According to hybrid DFT (HSE06), a Mg substitutional on In paired with an O-site vacancy in bixbyite In2O3 (charge +2, spin 1/2, on the In site with 6 O at a mean 2.19 Å, about C1 symmetry, nucleus: Mg with 5 O at 1.99 to 2.10 Å, part of the defect, 2.03 Å from the atom with the most spin) (remark: the isotropic part lacks core polarization) has a magnesium-25 hyperfine interaction along the principal axis of weakest coupling of 4.96 MHz, a ²⁵Mg HFC principal component Aii (middle in magnitude) of 5.38 MHz and a ²⁵Mg HFC principal component Aii (largest in magnitude) of 5.64 MHz. According to hybrid DFT (HSE06), a Mg-site vacancy paired with a H interstitial defect in MgO (charge 0, spin 1/2, about C4v symmetry, nucleus: Mg with 6 O at 2.04 to 2.15 Å, 2.14 Å from the atom with the most spin, mean of 4 alike) (remark: HSE06, which gave the structure, may spread the hole too far; the isotropic part lacks core polarization) has a magnesium-25 hyperfine interaction along the principal axis of weakest coupling of 1.66 MHz, a ²⁵Mg HFC principal component Aii (middle in magnitude) of 2.33 MHz and a ²⁵Mg HFC principal component Aii (largest in magnitude) of 2.38 MHz.